PBE gives a (001) slab of gamma-TaNO (12.9 Å thick film) an electron affinity (EA) of 4.3 eV. AM05 gives a (010) slab of Pt₂GeSi (Pmc2₁, orthorhombic) (18.3 Å thick film) (remark: doubtful: it includes the strain energy of another functional's geometry) a surface energy σ of 1.9 J/m2. LDA gives arsenic incorporated on the selenium sublattice (AsSe) (next to 3 Nb) in NbMoSe₄ (P-6m2, hexagonal) (1 out of 16) a N(E) within ~0.4 eV of E_F of 0.432 states/eV per atom. PET-OMat-S (machine-learned potential) gives Ga4AlP5 (R3m) a bulk modulus of 76 GPa. PBEsol predicts that a (11-20) slab of Ga₂AlP₂As (P3m1, trigonal) (5.9 Å thick film) has an electron affinity (EA) of 5.1 eV. PBEsol predicts that Ca₂TiNbO₆ (P4/mmm, tetragonal) has a volume per atom of 12 Å^3/atom. r2SCAN predicts that a neutral O vacancy (next to 1 Nb) in KNbO3 (P4mm) (30-atom cell) (remark: doubtful: the cells may differ in a second way, such as a distortion that only some of them made, so their differences needn't come from the stated change) has a maximum atomic displacement in the host lattice of 0.273 angstrom. PBE predicts that TaMoCN (R3m, rhombohedral) has a N(E) within ~0.4 eV of E_F of 0.364 states/eV per atom. PBE+D3(BJ) predicts that an ultrathin sheet of InGaS₂ (R3m, rhombohedral) (4 ML) has an average nearest-neighbour interatomic distance of 2.446 angstrom, a geometric thickness (center to center of the outermost atoms) of 28.61 angstrom and an average layer spacing d_avg of 7.890 angstrom. LDA gives iridium incorporated on the platinum sublattice (IrPt) (11-fold site) in Pt₅SbSi (P4/mmm, tetragonal) (with 20% iridium) an a-axis lattice constant of 3.941 angstrom, a unit cell dimension c of 7.006 angstrom, an average bond length at the dopant site (2 nearest neighbors) of 2.441 angstrom and a relative change in mean atomic volume of -1.120 %. rSCAN predicts that a sheet of CrSiS3 (remark: not the ground state) has an electron affinity (EA) of 4.8 eV. LDA gives the (001) surface of MoAlB MAB phase (Cmcm) (4.6 Å film) a N(E) within ~0.2 eV of E_F of 0.678 states/eV per atom. PBE gives an ultrathin sheet of Fe₂PCl (P4mm, tetragonal) (2 ML) (remark: doubtful) a work function of 4.1 eV. r2SCAN predicts that an ultrathin sheet of β-TeO₂ (2 ML) has an effective mass of electrons of 0.71 m₀. PBE+D3(BJ) gives a neutral Se vacancy (site 5 of 7) in W3MoSSe7 (P3m1) (36-atom cell, from the pure elements) a formation enthalpy of 3.0 eV. PET-OMat-S (machine-learned potential) gives a neutral vacancy on the sulfur sublattice (VS) in a sheet of WSSe (36-atom cell, chemical potentials of the pure elements) a formation enthalpy of 3.3 eV. BLYP gives a neutral scandium-on-yttrium antisite defect (ScY) in YScInN₃ (P3m1, trigonal) (24-atom cell, chemical potentials of the pure elements) (remark: doubtful: it includes the strain energy of another functional's geometry) a formation enthalpy of -0.7 eV. PBEsol predicts that In₂AlSb₃ (P3m1, trigonal) has an E_form of -0.1 eV/atom. PBE predicts that a (11-20) slab of HfZr₂S₆ (P-3m1, trigonal) (9.3 Å thick film) (remark: doubtful: it includes the strain energy of another functional's geometry) has a surface energy σ of -0.1 J/m2. r2SCAN gives a neutral vacancy on the tellurium sublattice (VTe) (site 1 of 4) in MoWTe₄ (P-1, triclinic) (24-atom cell, chemical potentials of the pure elements) (remark: doubtful: it includes the strain energy of another functional's geometry) a formation enthalpy of 3.2 eV. rSCAN gives carbon incorporated on the nitrogen sublattice (CN) (site 6 of 6) in Sc₃YAl₂N₆ (Cm, monoclinic) (with 16.7% carbon) a total spin magnetic moment of the cell of 1 μ_B and a largest single-site spin moment (m_max) of 0.436 μ_B. vdW-DF-cx predicts that arsenic incorporated on the sulfur sublattice (AsS) in WSTe (P-6m2, hexagonal) (1 out of 8) (remark: doubtful: it includes the strain energy of another functional's geometry) has a substitution energy E_sub of 1.8 eV. PBE+D3(BJ) predicts that an ultrathin sheet of MoSeTe (R3m, rhombohedral) (2 ML) has an average nearest-neighbour interatomic distance of 2.596 angstrom, a geometric thickness (center to center of the outermost atoms) of 10.12 angstrom and an average layer spacing d_avg of 6.627 angstrom. PBE+D3(BJ) predicts that a neutral tellurium-on-molybdenum antisite defect (TeMo) in WMoS₂Te₂ (P-6m2, hexagonal) (24-atom host supercell) has an average nearest-neighbor outward relaxation at the defect site of 0.284 angstrom and a maximum atomic displacement in the host lattice of 0.429 angstrom.